- BaCoGe2Pt [I-4m2]: DFT (PBEsol) formation energy from the elements -0.6 eV/atom
- H2Pd2Pt [Immm]: r2SCAN meta-GGA formation energy from the elements 0.0 eV/atom